Q: What does r²SCAN give for tetragonal Li2BiAsO6 (space group P4/m, tetragonal)?
A: The density ρ is 5.992 g/cm³, the average distance from each atom to its closest neighbor is 1.966 angstrom, the cell length a is 5.257 angstrom, the lattice constant c is 3.948 angstrom and the ⟨d⟩ from the As site to its 6 NNs is 1.865 angstrom.

Task: estimate the PBE result for rhombohedral ZnAl (space group R-3m, rhombohedral).
Answer: cell length a 2.872 angstrom, lattice constant c 13.35 angstrom, density ρ 4.827 g/cm³, average distance from each atom to its closest neighbor 2.774 angstrom, shortest Zn–X distance (X in the first shell) 2.774 angstrom and distance from zinc to the furthest atom in its first coordination sphere 2.872 angstrom

Q: What does PBE give for rhombohedral HfNbO4 (space group R-3m, rhombohedral)?
A: The formation energy is -2.88 eV atom⁻¹.

Q: What does r²SCAN+D3(BJ) give for a sheet of In6Se5S?
A: The valence band maximum below the vacuum level is 6.31 eV.

Q: What does PBEsol give for tetragonal Nb2CoCu (space group P4/mmm, tetragonal)?
A: The magnetic moment per atom is 0.42 μB per atom.

Q: What does revPBE give for WMoSi4 (space group P2) (+3% biaxial strain in the (001) plane) (remark: doubtful: it includes the strain energy of another functional's geometry)?
A: The E(ε) − E(0) is 7.519 meV/atom.

Q: What does PBE give for monoclinic ordered Sn0.4Ge0.6Te (space group C2/m, monoclinic)?
A: The formation energy is -0.15 eV atom⁻¹.

Task: estimate the PW91+SOC result for a sheet of ReSTe.
Answer: theoretical band gap 0.00 eV

Task: estimate the MACE-MPA-0 (machine-learned potential) result for trigonal AgSbSeTe (space group P3m1, trigonal) (-1% equibiaxial strain in (0001)).
Answer: lowest zone-center optical phonon frequency (negative if imaginary) 46.90 1/cm

Task: estimate the PET-MAD-S 1.6 (machine-learned potential) result for trigonal In2GaYN4 (space group P3m1, trigonal).
Answer: volume per atom 15.2 Å3/atom

Q: What does PBEsol give for CrNbCSi (space group R3m)?
A: The density ρ is 6.294 g/cm³, the average distance from each atom to its closest neighbor is 2.165 angstrom, the cell length a is 2.970 angstrom, the lattice constant c is 19.16 angstrom and the ⟨d⟩ from the Cr site to its 3 NNs is 1.946 angstrom.

Q: What does SevenNet-0 (machine-learned potential) give for trigonal Ga3N2Sb (space group P3m1, trigonal)?
A: The volume per atom is 16.9 Å3/atom.

Task: estimate the PBEsol result for tetragonal SrCaHfRuO6 (space group I-4, tetragonal).
Answer: theoretical band gap 0.00 eV

Q: What does PBEsol give for cubic CoPt (space group Pm-3m, cubic) (using the CoFe cell parameters)?
A: The average distance from each atom to its closest neighbor is 2.433 angstrom and the ⟨d⟩ from the Pt site to its 8 NNs is 2.433 angstrom.

Task: estimate the rVV10 result for orthorhombic BaPbZr2O6 (space group Pmm2, orthorhombic).
Answer: volume per atom 15.2 Å3/atom

Q: What does PBEsol give for cubic LaLuAl2O6 (space group Fm-3m, cubic)?
A: The density ρ is 7.497 g/cm³, the average distance from each atom to its closest neighbor is 2.013 angstrom, the cell length a is 7.435 angstrom and the ⟨d⟩ from the Lu site to its 12 NNs is 2.629 angstrom.